At the r2SCAN+rVV10 level, trimethylindium adsorbed on a full inhibitor layer of butanethiol (bound by BuSH → C4H9S* + ½ H2; 5.9 per nm²), less one molecule per cell, on clean molybdenum (110) surface (surface cell area 1.54 nm²) (remark: not checked against measurements) shows a molecular adsorption energy (negative if bound) of -0.40 eV.
At the scalar-relativistic r2SCAN level, an isolated pair of neutral P and Fe atoms (lowest electronic state found) shows an energy of the next electron configuration found above the lowest (0.5 Å apart) of 0.13 eV, an energy of the next electron configuration found above the lowest (0.6 Å apart) of 0.90 eV, an energy of the next electron configuration found above the lowest (0.8 Å apart) of 0.77 eV, an energy of the next electron configuration found above the lowest (0.9 Å apart) of 0.73 eV, an energy of the next electron configuration found above the lowest (1 Å apart) of 0.69 eV and an energy of the next electron configuration found above the lowest (1.1 Å apart) of 0.09 eV.
According to r2SCAN+rVV10, (1-ethyl-1,4-cyclohexadiene)(ethylbenzene)ruthenium adsorbed on a full inhibitor layer of pyridine (bound by pyridine → C5H4N* + ½ H2; 4.5 per nm²) on clean (100) surface of TiN (surface cell area 1.78 nm²) (remark: not checked against measurements; its electronic state is in doubt) has a molecular adsorption energy (negative if bound) of -0.66 eV.
At the r2SCAN ΔSCF on r2SCAN+rVV10 geometries level, an F atom (bonded to C, and to Hf of the surface; one of 2 alike) of intact adsorbed octafluorocyclobutane on clean monoclinic HfO2(-111) surface (adsorption density 0.76 nm⁻²) (remark: its lab check passed, but had no case like this) shows a core-level F 1s binding energy (from the vacuum level of the adsorbate-free surface, calibrated to one measured line) of 694.22 eV.
At the r2SCAN level, an O atom (bonded to 3 Ga and 1 Zn; 2.94 Å from the defect) at an O vacancy holding one H (charge +1; as H on metal; the missing O was bonded to 2 Ga and 2 Zn; nearest metals Ga at 1.8 Å, Zn at 2.1 Å, Ga at 2.4 Å, Zn at 2.6 Å and Ga at 3.4 Å) in amorphous Ga-Zn oxide (Ga:Zn = 2:1) (remark: not checked against measurements; a learned potential made the glass; without the cell's charged background, about 0.2 eV higher per unit of positive charge; with the core hole its sign may differ) shows an initial-state O 1s binding-energy shift (relative to its element's mean in the defect-free film) of 0.00 eV and an initial-state O 1s binding-energy shift (relative to the same atom without the defect) of -0.07 eV.
According to r2SCAN+rVV10, an individual Ni adatom on the (100) face of nickel (remark: this method missed its lab check on metal adatoms) has an adsorption energy from the free atom (negative if bound) of -4.167 eV.
According to transition-state theory on RPBE//r2SCAN+rVV10, the reaction NH3(g) + C2H5* → NH2* + C2H6(g) (exchange with a surface group; the molecule's H atom bonds to the surface group's C atom, and the rest of the molecule stays on the surface) at a surface Ga atom on H-terminated GaN(0001) apart from the reaction site (θ(H) = 3/4, H adsorbed on a neighbouring Ga atom, in-plane cell area 1.05 nm²) (remark: not checked against measurements) has a log10 of the rate of crossing the barrier in s⁻¹ (from the gas at 1 Torr, per free site, 700 °C) of -1.4, a log10 of the rate of crossing the barrier in s⁻¹ (from the gas at 1 Torr, per free site, 900 °C) of -0.7, a log10 of the rate of crossing the barrier in s⁻¹ (from the gas at 1 Torr, per free site, 1100 °C) of -0.2, a log10 of the rate constant of crossing the barrier in s⁻¹ (from the adsorbed state, 700 °C) of 3.6, a log10 of the rate constant of crossing the barrier in s⁻¹ (from the adsorbed state, 900 °C) of 5.2 and a log10 of the rate constant of crossing the barrier in s⁻¹ (from the adsorbed state, 1100 °C) of 6.2.
According to r2SCAN, lithium incorporated on the tantalum sublattice (Li_Ta) in WC-type TaN (remark: not checked against measurements) has a relaxation volume of -2.1 Å³, a local moment on the solute of 0.1 μB, a change in the total moment from the defect of 2.6 μB, a slope of the formation energy with tensile biaxial strain in the (001) plane of -27 meV/% and a slope of the formation energy with tensile strain under uniaxial stress along [100] of -9 meV/%.
According to r2SCAN+rVV10, a Pca2_1 Hf0.5Zr0.5O2 (101) slab in vacuum (8 cation layers) (polar along c, Hf and Zr ordered in alternate layers, positive face with 4 adsorbed H2O minus 1 H⁺, negative face with 4 adsorbed H2O plus 1 H⁺, all per 37 Å²) (remark: not checked against measurements) has an effective coordination number in cation layer 7 (counted from the polarization's positive face) of 6.7 and an effective coordination number in cation layer 8 (counted from the polarization's positive face) of 6.7.
According to r2SCAN + T-matrix and Boltzmann transport, germanium incorporated on the gallium sublattice (Ge_Ga) in monoclinic Ga2O3 (Ga_tet site, +1 charge state, n_def = 1×10²⁰ cm⁻³, scattering by free carriers not included) (remark: this method missed its lab check on dopants that give free carriers; the longest shear waves are probably too slow) has a mean phonon-defect scattering rate from the mass change alone (1 THz) of 0.00014 ns⁻¹.
According to B2GP-PLYP-D3(BJ)//ωB97X-D3(BJ), the gas-phase dissociation Al(MeCp)Me2 → AlMe2 + MeCp (remark: not checked against measurements) has a bond dissociation energy at 0 K of 3.34 eV.
According to r2SCAN, Ge (Fd-3m) (under (111)[11-2] shear, all other stress components relaxed) has a strain energy (at 1.4% shear strain) of 0.6 meV/atom, a strain energy (at 3.5% shear strain) of 4.0 meV/atom, a strain energy (at 7% shear strain) of 15.4 meV/atom, a strain energy (at 10.5% shear strain) of 33.3 meV/atom, a strain energy (at 14% shear strain) of 56.5 meV/atom and a strain energy (at 17.5% shear strain) of 83.6 meV/atom.
At the r2SCAN + Boltzmann transport with a constant relaxation time level, Chevrel phase CdMo6Se8 (r²SCAN geometry) (remark: this method missed its lab check on Hall coefficients for a constant mean free path) shows an ordinary weak-field Hall coefficient at 295 K (negative if electron-like) (field along a) of 9.98 ×10⁻¹⁰ m³/C, an ordinary weak-field Hall coefficient at 295 K (negative if electron-like) (field along c) of 19.6 ×10⁻¹⁰ m³/C and an ordinary weak-field Hall coefficient at 295 K (negative if electron-like) (averaged over directions) of 13.2 ×10⁻¹⁰ m³/C.
According to LDA, a 7-layer stack of H-MoTe2 in AbA BcB CaC AbA BcB CaC AbA stacking (registry given bottom first, anions in caps) (remark: not checked against measurements) has a valence band maximum relative to the vacuum above of -5.076 eV and a conduction band minimum relative to the vacuum above of -4.533 eV.
At the binary-encounter-Bethe (BEB) theory on Hartree-Fock orbitals with an ωB97M-V threshold level, gaseous CaS (name: calcium monosulfide) (remark: not checked against measurements) shows a total electron-impact ionization cross section at 8 eV of 1.54 Å², a total electron-impact ionization cross section at 10 eV of 4.27 Å², a total electron-impact ionization cross section at 12 eV of 6.45 Å², a total electron-impact ionization cross section at 15 eV of 8.78 Å², a total electron-impact ionization cross section at 20 eV of 11.0 Å² and a total electron-impact ionization cross section at 30 eV of 12.8 Å².
According to rev-vdW-DF2 on r2SCAN+rVV10 geometries, one Xe atom in a-SiCN:H (21 at.% H, Si46N32C26H28) (at one supercell's bottleneck, with a closest Xe–H contact of 2.54 Å and its centre 2.21 Å from the nearest atom of the empty host) (remark: not checked against measurements; the glass is a bond-switching model; bonds of the glass change; the gas only turns or shifts at the saddle) has a barrier to permeation (highest point of the easiest path through the glass, relative to the free gas) of 4.54 eV.